WC run on Sc2ZnAl (P4/mmm, no. 123), (110) slab, 9.3 Å thick film finished: N(E) within ~0.2 eV of EF = 0.925 states/eV per atom